Calculated properties

PET-OMAD-S+D3(BJ) (machine-learned potential) predicts that Ga2TeSe [R3m] has a V/N of 25.3 Å^3/atom.